Crystal, Case, Functional, Remark, Result
bare Cu(100) surface, "reaction [C4H9S]* + HfCl4 → Cl* + [C4H9S]HfCl3 at a full inhibitor layer of butanethiol (bound by BuSH → C4H9S* + ½ H2; 5.9 per nm²), A = 1.01 nm², P = 10 Pa", transition-state theory on rev-vdW-DF2//r²SCAN+rVV10, "not checked against measurements; a higher saddle may lie on the way; from a constrained structure, not a true saddle; the true top may be higher; with estimated vibrations", Arrhenius Ea of the reaction from the adsorbed state at 250 °C 2.39 eV; log10 of the forward rate constant from the adsorbed state (s⁻¹) at 250 °C -10.1; log10 γ (γ = reaction probability per collision) at 250 °C -24.9
"(0001) surface of wurtzite CoO bearing 5.7 bridging OH groups per square nanometre, representing cobalt native oxide", "reaction [C4H9O3P]* + HfCl4 → Cl* + [C4H9O3P]HfCl3* at a full inhibitor layer of butylphosphonic acid (bound by BuPO3H2 → PC4H10O3* + H*; 2.8 per nm²), less one molecule per cell,, A = 1.40 nm², P = 10 Pa", transition-state theory on optB88-vdW//r²SCAN+rVV10, "not checked against measurements; from a constrained structure, not a true saddle; this method nearly closes the oxide's gap; with estimated vibrations", log10 of the forward rate constant from the adsorbed state (s⁻¹) at 250 °C 2.4
amorphous HfO2 with 6.7 F per nm², "HfCl4 adsorbed on a full inhibitor layer of aniline (bound by aniline → aniline*; 3.3 per nm²), less one molecule per cell,, 1.19 nm² cell, gas at 10 Pa", transition-state theory on ωB97M-V//r²SCAN+rVV10, not checked against measurements; it binds more strongly between the inhibitors; one patch of a glass that a learned potential made; the slab has a lower form; with estimated vibrations, "log10 θeq of the intact molecule at 250 °C, neglecting reactions -0.2"
amorphous SiO₂ surface with 4.1 F atoms per nm², "bis(cyclopentadienyl)ruthenium adsorbed, A = 1.45 nm², P = 10 Pa", transition-state theory on optB88-vdW//r²SCAN+rVV10, not checked against measurements; one patch of a glass that a learned potential made; the slab has a lower form, "log10 θeq of the intact molecule at 250 °C, neglecting reactions -5.3"
bare TiN(100), "reaction Mo(cht)(CO)3 → Mo(cht)(CO)2* + CO* (and then CO leaves to the gas; Mo(cht)(CO)3 = tricarbonyl(cycloheptatriene)molybdenum) at a full inhibitor layer of acetylacetone (enol) (bound by Hacac → C5H7O2* + ½ H2; 3.4 per nm²), less one molecule per cell,, 1.78 nm² cell", rev-vdW-DF2//r²SCAN+rVV10, not checked against measurements; a spectator ligand has slipped on or left its metal, "transition-state level, with the zero of energy at the separated reactants 0.99 eV; ETS − EIS, with the adsorbed state as initial state (IS) 1.24 eV; ΔE‡ shift of the TS level by the inhibitor (inhibited − uninhibited, best site on each) 1.58 eV; adsorbed-product state energy with respect to the isolated reactants 0.47 eV; ΔEr for non-interacting reactants going to non-interacting products 1.32 eV"
bare W(110) surface, "reaction C5H7N2* + H2O → IMe + OH* at a full inhibitor layer of 1,3-dimethylimidazol-2-ylidene (bound by IMe → C5H7N2* + ½ H2; 3.4 per nm²), 1.48 nm² supercell", r²SCAN+rVV10, this method missed its lab check on layers' densities and losses; other bonds change too, "ETS − EIS, with the adsorbed state as initial state (IS) 0.61 eV; transition-state level, with the zero of energy at the separated reactants 0.20 eV; adsorbed-product state energy with respect to the isolated reactants -0.61 eV; ΔEr for non-interacting reactants going to non-interacting products 1.13 eV; energy cost of desorbing the volatile by-product 1.74 eV"
Si(110) slab with one H adsorbed on each Si atom of the top layer, "HfCl4 adsorbed, A = 1.25 nm², P = 10 Pa", transition-state theory on rev-vdW-DF2//r²SCAN+rVV10, not checked against measurements, "log10 θeq of the intact molecule at 250 °C, neglecting reactions -9.6"
"amorphous Si3N4 with 4.3 NH2 and 4.3 NH per nm², carrying the product of RuCpEt(CO)2 → RuC9H10O2* (with new covalent bonds)", "reaction Ru(C5H5)Et(CO)2* + H2 → RuH(C5H5)(CO)2* + C2H6, A = 1.16 nm², P = 10 Pa", transition-state theory on r²SCAN+rVV10, "not checked against measurements; a higher saddle may lie on the way; an approximate top, which may be no true saddle; its edge-sharing tetrahedra may be unusually reactive; one patch of a glass that a learned potential made; the adsorbed and transition states count from slightly different forms of the surface; the reference surface relaxed to a lower form; the slab has a lower form; with estimated vibrations", "log10 of net reaction events per site per second at 150 °C, disregarding competing reactions -19.3; log10 of net reaction events per site per second at 250 °C, disregarding competing reactions -15.2; log10 of net reaction events per site per second at 350 °C, disregarding competing reactions -12.3; log10 of net reaction events per site per second at 450 °C, disregarding competing reactions -10.3"
uncovered cubic TaN(100) in a distorted form, "reaction Hf(NMe2)4 → C8H23HfN4* + H* (by C-H scission, on the surface's metal atoms; Hf(NMe2)4 = tetrakis(dimethylamido)hafnium), A = 1.54 nm², P = 10 Pa", transition-state theory on optB88-vdW//r²SCAN+rVV10, r2SCAN+rVV10 missed its lab check on sticking probabilities; a structure isn't fully relaxed; assumes that the H is carried off; includes a rearrangement of the surface; its electronic state is in doubt; the ideal slab's distortion is peculiar to this cell, "log10 of net reaction events per site per second at 150 °C, disregarding competing reactions 3.1; log10 of net reaction events per site per second at 250 °C, disregarding competing reactions 4.0; log10 of net reaction events per site per second at 350 °C, disregarding competing reactions 4.0; log10 of net reaction events per site per second at 450 °C, disregarding competing reactions 4.0"
bare Ru(0001) surface, "reaction HfCp(NMe2)3 → C11H22HfN3* + H* (by C-H scission; HfCp(NMe2)3 = (cyclopentadienyl)tris(dimethylamido)hafnium) at a full inhibitor layer of butyl(dimethylamino)dimethylsilane (bound by SiMe2(nBu)(NMe2) → SiC8H20N* + ½ H2; 1.9 per nm²), 1.57 nm² supercell", r²SCAN+rVV10, "not checked against measurements; the inhibitors move aside, over an unknown barrier", "transition-state level, with the zero of energy at the separated reactants 0.60 eV; ETS − EIS, with the adsorbed state as initial state (IS) 1.37 eV; ΔE‡ shift of the TS level by the inhibitor (inhibited − uninhibited, best site on each) 3.65 eV"
"AlN(0001), with NH2 on three in four of the top Al atoms and NH3 on the rest, carrying the product of N-H* + RuCp2 → N-Ru(C5H5)* + CpH", "reaction Ru(C5H5)* + H2 → RuH* + CpH, 1.00 nm² supercell", HSE06-D3(BJ)//r²SCAN+rVV10, not checked against measurements; the polar slab has an unscreened field; the reference surface relaxed to a lower form, adsorbed-product state energy with respect to the isolated reactants 0.98 eV
amorphous Al2O3 with 7.2 OH per nm², "reaction O-[C6H12BO2]* + MoO2Cl2 → O-MoOCl2(O[C6H12BO2])* at a full inhibitor layer of pinacolborane (bound by HBpin + H* → BC6H12O2* + H2; 2.7 per nm²), less one molecule per cell,, 1.11 nm² cell", r²SCAN+rVV10, not checked against measurements; one patch of a glass that a learned potential made; the slab has a lower form, "transition-state level, with the zero of energy at the separated reactants 0.54 eV; ETS − EIS, with the adsorbed state as initial state (IS) 2.02 eV; adsorbed-product state energy with respect to the isolated reactants -0.43 eV"